Within LDA, chalcopyrite ZnGeAs<sub>2</sub> (I-42d, No. 122) (+1.2% biaxial strain in the (110) plane) is found to have a ΔE vs. the undeformed cell of 2.909 meV/atom and a half-trace of the in-plane stress tensor (compression negative) of 1.815 GPa.